DFT results

compound & symmetry & system & method & remark & result \\
\hline
monoclinic InGa3Se3S & Pm, No. 6 & atomically thin sheet, number of layers: 2 & rVV10 & - & calculated band gap 1.0 eV \\
tetragonal ZrRhCuSi2 & I-4m2, No. 119 & - & SG4 & doubtful: it includes the strain energy of another functional's geometry & formation energy -0.8 eV atom⁻¹ \\
trigonal Nb3Co8Al & P3m1, No. 156 & neutral Co-on-Nb antisite defect (next to 12 Co and 4 Nb), 36-atom host supercell & DFT (PBEsol) & - & mean radial displacement of the defect's first coordination shell (positive outward) -0.044 Å; maximum displacement of a host atom from its unrelaxed position 0.186 Å \\
Ge5S2Se2Te & R3m & neutral Se-on-S antisite (site 1 of 2), 40-atom cell, from the pure elements & DFT (PBEsol) & - & formation energy E_f 0.1 eV \\
MnIr5 & Cmmm & (010) surface, 22.7 Å film & DFT-LDA & - & vacuum work function 5.1 eV \\
trigonal MoSi5C6 & P3m1, No. 156 & - & HSE06 hybrid DFT & - & mean density of states in a window of roughly ±0.4 eV centred on E_F 0.117 states/eV per atom \\
tetragonal Sc5Sb4Te (001) & I4/m, No. 87 & 11.6 Å slab & TASK & - & calculated band gap 0.0 eV \\
Mo3S3SeTe2 & Cm & sheet, 1 layer & vdW-DF3-opt1 & doubtful: it includes the strain energy of another functional's geometry & formation energy -0.6 eV atom⁻¹ \\
CuMoO4-III & - & - & HSE06 hybrid DFT & not the ground state & calculated largest spacing between adjacent energy levels near the Fermi level 2.723 eV; calculated occupied-unoccupied gap 2.723 eV; maximum local spin moment 0.769 Bohr magnetons \\
orthorhombic Ti3Pt2NiGe3 (100) & Imm2, No. 44 & 8.2 Å slab & r2SCAN meta-GGA & - & specific surface energy 2.2 J m-2 \\
tetragonal SrNi2Si2 & I4/mmm, No. 139 & - & DFT (PBEsol) & - & mean density of states in a window of roughly ±0.2 eV centred on E_F 0.611 states/eV per atom; Hill-averaged shear modulus G_H 54.46 GPa; E_Hill 136.1 GPa; c11 196.8 GPa; c12 44.23 GPa; c13 61.23 GPa \\
monoclinic ZnScAlSnN4 & Pm, No. 6 & - & DFT (PBEsol) & - & calculated band gap 0.8 eV \\
tetragonal WPd3Cu2 (110) & P4/mmm, No. 123 & 5.9 Å slab & DFT (PBEsol) & - & vacuum work function 4.9 eV \\
orthorhombic MgVO3 & Cmcm, No. 63 & Mo incorporated on the vanadium sublattice, 1 in every 6 substituted & HSE06 hybrid DFT & - & calculated occupied-unoccupied gap 2.169 eV; total spin moment per cell 5 Bohr magnetons; maximum local spin moment 0.801 Bohr magnetons \\
monoclinic KLaHfZrO6 & Cm, No. 8 & - & r2SCAN meta-GGA & - & conduction-band effective mass 0.59 m_0 \\
trigonal GeSi5C5Sn & P3, No. 143 & - & WC & - & calculated largest spacing between adjacent energy levels near the Fermi level 1.777 eV; calculated occupied-unoccupied gap 1.777 eV \\